Calculated properties

Fe-substituted m-phase ZrO2 (P21/c) with a Fe cation fraction of 18.8% and a compensating O-vacancy fraction of 4.69%, stress-free, one quasi-random Zr26Fe6O61 cell
functional: r2SCAN
remark: not checked against measurements; an electronic state is unsure
smallest pseudocubic lattice constant: 5.144 Å
middle pseudocubic lattice parameter: 5.158 Å
largest of the three pseudocubic cell lengths: 5.316 Å

monoclinic (P21/c) HfO2 with Nd on 18.8% of the cation sites and compensating vacancies on 4.69% of the O sites, stress-free, one quasi-random Hf26Nd6O61 cell
functional: r2SCAN+rVV10
remark: not checked against measurements
smallest pseudocubic lattice constant: 5.186 Å
middle pseudocubic lattice parameter: 5.241 Å
largest of the three pseudocubic cell lengths: 5.321 Å

tetragonal (P42/nmc) phase of ZrO2 doped with Ba on 3.12% of cation sites, with 1.56% of the O sites vacant for charge compensation, clamped to the polar phase's (001) plane at -2% biaxial strain, in its own lowest orientation, one quasi-random Zr31BaO63 cell
functional: r2SCAN+rVV10
remark: not checked against measurements
smallest pseudocubic lattice constant: 4.961 Å
middle pseudocubic lattice parameter: 5.186 Å
largest of the three pseudocubic cell lengths: 5.244 Å

monoclinic (P21/c) HfO2 with Sc on 6.25% of the cation sites and W on 3.12% of the cation sites, stress-free, one quasi-random Hf29Sc2WO64 cell
functional: r2SCAN
remark: not checked against measurements
smallest pseudocubic lattice constant: 5.106 Å
middle pseudocubic lattice parameter: 5.173 Å
largest of the three pseudocubic cell lengths: 5.290 Å

tetragonal (P42/nmc) Hf0.5Zr0.5O2 with Mg on 3.12% of the cation sites and compensating vacancies on 1.56% of the O sites, clamped to the polar phase's (001) plane at -3% biaxial strain, in its own lowest orientation, one quasi-random Zr16Hf15MgO63 cell
functional: r2SCAN
remark: not checked against measurements
smallest pseudocubic lattice constant: 4.898 Å
middle pseudocubic lattice parameter: 5.100 Å
largest of the three pseudocubic cell lengths: 5.244 Å

tetragonal (P42/nmc) phase of ZrO2 doped with Ga on 12.5% of cation sites, with 3.12% of the O sites vacant for charge compensation, clamped to the polar phase's (111) plane at -2% biaxial strain, in its own lowest orientation, one quasi-random Zr28Ga4O62 cell
functional: r2SCAN
remark: not checked against measurements; the tetragonal cell is distorted, and is tetragonal only on average
smallest pseudocubic lattice constant: 5.065 Å
middle pseudocubic lattice parameter: 5.103 Å
largest of the three pseudocubic cell lengths: 5.167 Å

antipolar orthorhombic (Pbca) ZrO2 doped with 6.25 cat.% Pb, charge-compensated by oxygen vacancies on 3.12% of the O sites, stress-free, one quasi-random Zr30Pb2O62 cell
functional: r2SCAN
remark: not checked against measurements
smallest pseudocubic lattice constant: 5.033 Å
middle pseudocubic lattice parameter: 5.141 Å
largest of the three pseudocubic cell lengths: 5.298 Å

nonpolar orthorhombic Pbcn polymorph of Hf0.5Zr0.5O2 at cation fractions of 3.12% Y and 3.12% Ta, stress-free, one quasi-random Hf15Zr15YTaO64 cell
functional: r2SCAN
remark: not checked against measurements
smallest pseudocubic lattice constant: 4.952 Å
middle pseudocubic lattice parameter: 5.232 Å
largest of the three pseudocubic cell lengths: 5.735 Å